HSE06 hybrid DFT predicts that Ba3LaTi2O9 in P-3m1 has a size of the largest magnetic moment inside any oxygen atomic sphere of 0.59 Bohr magnetons. HSE06 hybrid DFT predicts that Cu2O2F in C2/c, no. 15 has a size of the largest magnetic moment inside any copper atomic sphere of 0.67 Bohr magnetons. HSE06 hybrid DFT predicts that CaCu3Rh4O12 in Im-3 has a size of the largest magnetic moment inside any rhodium atomic sphere of 0.51 Bohr magnetons. HSE06 hybrid DFT gives ThCe4O9 in I-4, no. 82 a size of the largest magnetic moment inside any cerium atomic sphere of 0.65 Bohr magnetons. HSE06 hybrid DFT gives Ce3LiNa4Se8 in R-3m, no. 166 a size of the largest magnetic moment inside any cerium atomic sphere of 1.00 Bohr magnetons. HSE06 hybrid DFT predicts that SnCr2TlO8 in C2/m, no. 12 has a size of the largest magnetic moment inside any chromium atomic sphere of 0.73 Bohr magnetons. HSE06 hybrid DFT gives Fe2CoRbCl8 in P-1, no. 2 a size of the largest magnetic moment inside any iron atomic sphere of 4.05 Bohr magnetons, a size of the largest magnetic moment inside any cobalt atomic sphere of 2.67 Bohr magnetons and a size of the largest magnetic moment inside any chlorine atomic sphere of 0.19 Bohr magnetons. HSE06 hybrid DFT gives Ac3NiAl2O9 in P-3m1 a size of the largest magnetic moment inside any nickel atomic sphere of 1.08 Bohr magnetons. HSE06 hybrid DFT predicts that Ni2PtNpO8 in Cmmm has a size of the largest magnetic moment inside any nickel atomic sphere of 1.62 Bohr magnetons, a size of the largest magnetic moment inside any neptunium atomic sphere of 1.17 Bohr magnetons and a size of the largest magnetic moment inside any oxygen atomic sphere of 0.64 Bohr magnetons. HSE06 hybrid DFT gives ZnK6F12 in R-3, no. 148 a size of the largest magnetic moment inside any fluorine atomic sphere of 0.49 Bohr magnetons and a size of the largest magnetic moment inside any zinc atomic sphere of 0.29 Bohr magnetons. HSE06 hybrid DFT gives Cs2N2F in C2/m, no. 12 a size of the largest magnetic moment inside any nitrogen atomic sphere of 0.13 Bohr magnetons. HSE06 hybrid DFT gives Cr2AsO6 in P42/mnm a size of the largest magnetic moment inside any chromium atomic sphere of 2.49 Bohr magnetons. HSE06 hybrid DFT predicts that CuFe2F8·2H2O in C2/c has a size of the largest magnetic moment inside any iron atomic sphere of 4.10 Bohr magnetons and a size of the largest magnetic moment inside any copper atomic sphere of 0.81 Bohr magnetons. HSE06 hybrid DFT gives HgBaLiF6 in P312, no. 149 a size of the largest magnetic moment inside any mercury atomic sphere of 0.34 Bohr magnetons and a size of the largest magnetic moment inside any fluorine atomic sphere of 0.18 Bohr magnetons. HSE06 hybrid DFT predicts that Rh4Ag3CaO12 in Im-3, no. 204 has a size of the largest magnetic moment inside any rhodium atomic sphere of 0.53 Bohr magnetons. HSE06 hybrid DFT gives CuAg2Br6 in P2_1/c, no. 14 a size of the largest magnetic moment inside any silver atomic sphere of 0.20 Bohr magnetons and a size of the largest magnetic moment inside any bromine atomic sphere of 0.19 Bohr magnetons. HSE06 hybrid DFT predicts that Ir2Sm5O12 in C2/m, no. 12 (remark: 4f moments left out) has a size of the largest magnetic moment inside any iridium atomic sphere of 0.82 Bohr magnetons and a size of the largest magnetic moment inside any oxygen atomic sphere of 0.14 Bohr magnetons. HSE06 hybrid DFT gives RhCoF6 in P-1, no. 2 a size of the largest magnetic moment inside any cobalt atomic sphere of 2.64 Bohr magnetons and a size of the largest magnetic moment inside any rhodium atomic sphere of 0.60 Bohr magnetons. HSE06 hybrid DFT gives PtSrSbO6 in P312, no. 149 a size of the largest magnetic moment inside any platinum atomic sphere of 0.40 Bohr magnetons and a size of the largest magnetic moment inside any oxygen atomic sphere of 0.19 Bohr magnetons. HSE06 hybrid DFT predicts that CsTeF6 in R-3m, no. 166 has a size of the largest magnetic moment inside any tellurium atomic sphere of 0.15 Bohr magnetons and a size of the largest magnetic moment inside any fluorine atomic sphere of 0.12 Bohr magnetons. HSE06 hybrid DFT gives La5B3O13 in P6_3/m, no. 176 a size of the largest magnetic moment inside any oxygen atomic sphere of 0.27 Bohr magnetons. HSE06 hybrid DFT predicts that CsK2O6 in P6/mmm, no. 191 has a size of the largest magnetic moment inside any oxygen atomic sphere of 0.35 Bohr magnetons. HSE06 hybrid DFT gives BiBaF6 in P4_2/mcm, no. 132 a size of the largest magnetic moment inside any bismuth atomic sphere of 0.15 Bohr magnetons and a size of the largest magnetic moment inside any fluorine atomic sphere of 0.12 Bohr magnetons. HSE06 hybrid DFT predicts that Ba3SrPt2O9 in P-3m1 has a size of the largest magnetic moment inside any platinum atomic sphere of 0.43 Bohr magnetons and a size of the largest magnetic moment inside any oxygen atomic sphere of 0.16 Bohr magnetons.